Computed values

According to PBEsol+D3, ordered Cd0.4Hg0.4Zn0.2S (Cm) has a hole mass (harmonic mean over directions) of 0.192 m_e.
At the r²SCAN+rVV10 level, AuAlS2 (P2/c) shows a hole mass (harmonic mean over directions) of 0.363 m_e.
According to DFT (PBEsol), Li3Hg2In3Se6S2 (P1) has a hole mass (harmonic mean over directions) of 0.354 m_e, a shear modulus (Hill average) of 13.87 GPa, a Young's modulus (Hill average) of 37.11 GPa, a highest zone-centre vibration of the computed cell of 372.5 cm⁻¹, an energy of mixing from Li3Hg2In3Se8 and Li3Hg2In3S8 in the P-4 structure of 1.385 meV/atom and a Poisson's ratio (Hill average) of 0.338.
According to DFT (r2SCAN), Ag2Ga2SO3 (C2) has a hole mass (harmonic mean over directions) of 1.952 m_e.
According to DFT (PBEsol), Sn3PbF12 (P4/mmm) (remark: doubtful: the cell's symmetry or starting geometry may have kept it from a lower structure) has a hole mass (harmonic mean over directions) of 0.509 m_e.
According to HISS, ScMoO4F (C2/m) (remark: doubtful) has a hole mass (harmonic mean over directions) of 3.691 m_e.
According to SCAN+rVV10, SnGe2SiTe4S4 (P2) has a hole mass (harmonic mean over directions) of 0.784 m_e.
According to DFT (LDA), SnSeS (Pc) has a hole mass (harmonic mean over directions) of 0.502 m_e.
According to mBEEF, Sr3Ta2O8 (R-3m) (remark: doubtful) has a hole mass (harmonic mean over directions) of 2.400 m_e.
According to DFT (PBEsol), chalcopyrite ZnSiAs2 has a hole mass (harmonic mean over directions) of 0.151 m_e.
At the rev-vdW-DF2 level, ordered Sc2Se1.5Te0.25S1.25 (P2/m) shows a hole mass (harmonic mean over directions) of 0.319 m_e and an energy of mixing from Sc4Se3Te3 and Sc4Se3S3 in the R-3m structure of 21.38 meV/atom.
According to DFT (r2SCAN), InAl4P5 (I-4) has a hole mass (harmonic mean over directions) of 0.342 m_e.